amorphous-state HfOF2, ligand transfer F* + Si(CH3)4 → CH3* + SiF(CH3)3, which hands CH3 to a top Hf atom (originally bonded to 6 F), 1.39 nm² supercell; r²SCAN+rVV10 (remark: one site of one small amorphous model); Bader charge of the reacting F at the TS: -0.81 e; Bader charge of the reacting Hf at the TS: 2.83 e; Bader charge of the reacting Si at the TS: 2.90 e; Bader charge of the reacting C at the TS: -0.59 e